reaction MoCp(CO)2(NO)(g) + 5/2 CH3OH(g) → Mo(s) + CpH(g) + 9/2 HCHO(g) + NO(g)
functional: r2SCAN+rVV10//rev-vdW-DF2
remark: this method missed its lab check, putting depositions too far uphill
electronic energy change of the reaction, ΔE: 6.33 eV
reaction free energy at 200 °C with each gas at 1 bar: 3.79 eV
reaction free energy at 300 °C with each gas at 1 bar: 3.36 eV
reaction free energy at 400 °C with each gas at 1 bar: 2.93 eV

gaseous ZnCl2(SMe2), name: dichloro(dimethyl sulfide)zinc
functional: ωB97M-V without VV10//ωB97X-D3(BJ)
μ$_{tot}$: 6.14 D

diamond cubic Si (space group Fd$\bar{3}$m, no. 227), pair made of hydrogen in an interstitial position and a gold substitutional, overall spin moment 2 μB when the defect charge is 0, 1 μB when it is -1
functional: HISS
remark: the spin is unsure; this method missed its lab check
(0/1−) charge transition level above the VBM: 0.82 eV
(0/1−) charge transition level below the CBM: 0.60 eV

wurtzite AlN doped with 8.33% La on the cation sites, with the dopants aligned in continuous columns along the c axis, no applied stress or strain, modeled with an Al$_{44}$La$_4$N$_{48}$ cell
functional: r2SCAN+rVV10
remark: this method missed its lab check
electronic dielectric constant in the basal plane: 4.68
out-of-plane optical dielectric constant (parallel to c): 4.74

a-In$_2$O$_3$, In atom (bonded to 6 O; 2.97 Å from the defect) at interstitial H (charge -1; as a hydroxyl; nearest metals In at 2.6 Å, In at 2.7 Å, In at 3.0 Å, In at 3.2 Å and In at 3.2 Å)
functional: r²SCAN
remark: not checked against measurements; a learned potential made the glass; it may ionize in a larger cell; metals trap two of the electrons, and in HSE06 such forms are almost never as stable as charge +1; includes a lasting rearrangement of the glass; without the cell's charged background, about 0.2 eV higher per unit of positive charge; with the core hole its sign may differ
initial-state contribution to the In 1s binding energy shift from the average over In atoms in the defect-free film: 0.35 eV
change in the atom's initial-state In 1s binding energy on introducing the defect: 0.43 eV

I + Bi system (two neutral atoms in free space), spin treatment: unrestricted, state: lowest found
functional: scalar-relativistic LDA
remark: unlike r2SCAN's
net number of unpaired spins at a separation of 0.6 Å: 2

reaction GaCl(PH$_3$)(g) + e⁻ → Ga(PH$_3$)⁻(g) + Cl(g)
functional: r2SCAN-D4//ωB97X-D3(BJ)
remark: not checked against measurements
thermochemical threshold at 0 K: 4.07 eV

adsorbate-free Ir(111), C atom (in C5H5Co; bonded to H, 2 C and Co; one of 5 alike) of reacted CoCp(CO)2 (split into C5H5Co (on Ir) and 2 × CO (on Ir)), areal coverage of 0.98 per square nanometer
functional: r2SCAN on r2SCAN+rVV10 geometries
remark: other products may be lower
ground-state Bader charge of C: -0.13 e
Bader charge on core-ionised C, counting the hole's positive charge: -1.23 e
Bader electrons gained by the adsorbate upon core-hole creation (overestimates the charge transfer): 0.83